- InGaZnO$_4$ in the amorphous phase, O atom (bonded to 3 In and 1 Zn; 3.68 Å from the defect) at interstitial H (charge -1; as H on metal; nearest metals In at 1.9 Å, In at 2.2 Å, Ga at 2.6 Å, Ga at 2.6 Å and Zn at 2.8 Å): r2SCAN meta-GGA (remark: not checked against measurements; a learned potential made the glass; usually not the lowest form at this charge; without the cell's charged background, about 0.2 eV higher per unit of positive charge; with the core hole its sign may differ) ΔE$_B$(O 1s, initial state) with respect to the pristine-film O average -0.15 eV, initial-state contribution to the O 1s binding energy shift, referenced to the same atom with no defect present -0.07 eV